Calculated properties

Compound	Space group	Theory	Result
Eu5Re2O12	C2/m	DFT-HSE06	theoretical band gap in one spin channel 3.03 eV
monoclinic ZrCo$_{2}$B$_{2}$	P2$_{1}$/m, no. 11	DFT-r2SCAN	V/N 10.3 Å³ per atom
tetragonal La$_{2}$Ni$_{3}$RuAs$_{4}$	P$\bar{4}$m2, no. 115	DFT-r2SCAN	magnitude of C$_{Q}$(Ru) 86.4 MHz; highest pure quadrupole resonance frequency of ruthenium 25.9 MHz
monoclinic Ag$_{2}$TaV$_{2}$Se$_{6}$	C2/m, no. 12	DFT-r2SCAN	m$_{e}$* 3.00 m₀